crystal, symmetry, case, theory, E_strain [meV atom⁻¹], average in-plane stress (σ_xx + σ_yy)/2 (tensile > 0) [GPa]
InS, Pnnm, -1.6% biaxial strain in the (001) plane, PET-MAD-S 1.6+D3(BJ) (machine-learned potential), 4.067, -1.761
Hf2SnS2Se4, "P3m1, No. 156", +3% (0001) biaxial strain, r²SCAN+D3(BJ), 19.73, 4.087